{"compound": "tetragonal Al3Ru2", "space_group": "I4/mmm, no. 139", "system": "free-standing [110] NW (diameter 1.21 nm), 37-atom Al22Ru15 repeat unit", "method": "RPBE on rescaled r2SCAN geometries", "remark": "this method missed its lab check on elements' work functions", "work function [eV]": 4.12}
{"compound": "clean (111)-oriented platinum surface", "system": "recoil ejection of Pt from the surface, outermost Pt atom (9 Pt–Pt bonds to the surface) given a recoil energy of 7.781 eV along the outward normal, 0.80 nm² cell, 0 K, single trajectory", "method": "r2SCAN molecular dynamics", "gain in potential energy (at 204.23 fs) [eV]": 6.83, "gain in potential energy (at 270.23 fs) [eV]": 6.96}
{"compound": "reaction Ni(CH2CHCH2)(Cp)* → Ni(CH2CCH2)(Cp)* + H* on Ni-terminated δ-Ni2Si(100) (axes b < a < c) precovered with 7.6 H per nm²", "system": "surface cell area 1.05 nm²", "method": "optB88-vdW//rev-vdW-DF2", "remark": "the same calculation in rev-vdW-DF2 missed its lab check on clean surfaces' barriers; the surface itself rearranges; the layer rearranges into a higher form than its reference, and a lower one may exist; only an estimate, as no saddle converged; it binds differently on the clean surface", "energy of the transition state less that on the clean surface, both relative to the gas [eV]": 0.66}
{"compound": "a-InGaZnO (In:Ga:Zn = 1:1:2)", "system": "Ga atom (neighbours O at 1.82, 1.83, 1.85 and 1.85 Å; nearest metal Zn at 2.99 Å), defect-free, melt-quenched sample 8", "method": "LAK ΔSCF on r2SCAN geometries", "remark": "not checked against measurements; a learned potential made the glass", "core-level Ga 2p binding-energy shift (relative to its element's mean in the defect-free film) [eV]": -0.30}